Compound, System, Functional, Remark, Hf 4f7/2 binding energy shift relative to the substrate peak [eV], Initial-state part of BE(Hf 4f7/2) − BE(substrate Hf 4f7/2) [eV], Core-hole screening contribution to the Hf 4f7/2 BE shift relative to the substrate signal [eV]
aminated monoclinic HfO2(001) with 3.8 × 10¹⁴ cm⁻² bridging NH2 and 3.8 × 10¹⁴ cm⁻² bridging OH, "surface Hf atom (bonded to 5 O and N, and to O of the adsorbate; 1.3 Å below the adsorbate-free surface's top heavy atom) beside intact adsorbed RuO4, coverage 0.95 per nm²", r2SCAN ΔSCF on r2SCAN+rVV10 geometries, "its lab check passed, but had no case like this; the surface is metastable, as it has a lower form; less sure for a transition metal in a compound", -0.18, -0.28, 0.10